| Formula | Space group | System | Theory | Remark | Result | measured |
|---|---|---|---|---|---|---|
| laurionite-type SrHOI | - | (110) surface plane, 9.2 Å film | r2SCAN | - | electron affinity 1.96 eV | - |
| Zr2RhAu6 | C2/m | - | WC | - | density of states within about 0.2 eV of the Fermi level 0.412 states/eV per atom | - |
| Sr3Ta2O7 | I4/mmm | neutral Ta vacancy (V(Ta)), 24-atom cell | PBEsol | - | density of states within about 0.4 eV of the Fermi level 0.398 states/eV per atom | - |
| Ba2TeH2 | I4/mmm | - | HSE06 | - | computed band gap 2.41 eV | - |
| Cd5S2Se3 | I-4m2 | neutral Cd vacancy (next to 4 S), 30-atom cell, from the pure elements | PBEsol | - | formation energy 3.95 eV | - |
| TaMo3Se8 | Pmm2 | S-for-Se substitution (S(Se)) (site 3 of 4), 1 in 16 | SevenNet-l3i5 (machine-learned potential) | doubtful: it includes the strain energy of another functional's geometry | substitution energy -0.14 eV | - |
| BaCa3Pd | I4mm | neutral Ca on the Ba site (Ca(Ba)), 25-atom cell, from the pure elements | PBEsol | - | formation energy -0.02 eV | - |
| BeCu3Se2Te2 | C2 | - | HSE06 | doubtful: it includes the strain energy of another functional's geometry | formation energy -0.21 eV per atom | - |
| Hf6PtGe2 | P31m | Ag-for-Pt substitution (Ag(Pt)), 1 in 6 | mBEEF | - | density of states within about 0.4 eV of the Fermi level 0.861 states/eV per atom | - |
| Ti2MoAl3 | Cmmm | (100) surface plane, 4.1 Å film | r²SCAN+SOC | doubtful: it includes the strain energy of another functional's geometry | surface energy 1.75 J/m² | - |
| CuBSe2 | Pna21 | (010) surface plane, 3.7 Å film | PBEsol | - | electron affinity 3.78 eV | - |
| Mg2PdBi | P4/mmm | - | optB88-vdW | - | density of states within about 0.4 eV of the Fermi level 0.360 states/eV per atom | - |
| ZrPd2Si2 | I4/mmm | - | PBEsol | - | volume 15.6 Å³ per atom | - |
| pyrite-type zinc diselenide | - | - | PBEsol | - | volume 20.3 Å³ per atom | - |
| Mg3Y3Ir2Zn | P31m | neutral Y vacancy (V(Y)), 27-atom cell, from the pure elements | r2SCAN | - | formation energy 1.85 eV | - |
| Sr3MgN | R-3m | F-for-N substitution (F(N)), 1 in 7 | PBEsol | - | density of states within about 0.4 eV of the Fermi level 0.745 states/eV per atom | - |
| CdI2-type cobalt dibromide | - | nanosheet, 4 layers | HSE06 | - | largest spin moment on one atom 2.651 μB | - |
| ScCu4In3O8 | P2/m | neutral Sc on the Cu site (Sc(Cu)) (site 2 of 2), 32-atom cell, from the pure elements | HSE06 | doubtful: it includes the strain energy of another functional's geometry | formation energy -0.98 eV | - |
| Ba4FeBi3O12 | Im-3m | neutral O vacancy (V(O)) (next to 2 Bi), 40-atom cell | PBEsol+DMFT | - | largest lasting moment of a d shell in the paramagnet 4.386 μB; largest instantaneous moment of a d shell 4.461 μB | - |
| ordered TiTa0.75Nb0.25C2 | C2/m | P-for-C substitution (P(C)) (site 2 of 4), 6.25% P | r²SCAN+SOC | - | density of states within about 0.4 eV of the Fermi level 0.311 states/eV per atom | - |
| PdSn | P63/mmc | (11-20) surface plane, 4.1 Å film | EV93 | - | computed band gap 0.00 eV | bulk PdSn (B31, Pnma): band gap = 0 eV (a metal, no gap) |
| La9Al3O2 | P-3m1 | C substituting for O, 1 in 4 | r²SCAN+D3(BJ)-ATM | - | substitution energy 5.14 eV | - |
| FePt2Ni8 | C2/m | (100) surface plane, 18.5 Å film | HISS | doubtful: the cells may be in different spin or electronic states, so their differences needn't come from the stated change | net magnetic moment 0.98 μB per atom | - |
| ordered Sn0.4375Si0.5625 | Cm | - | HSE06 | - | computed gap between filled and empty levels 0.000 eV | - |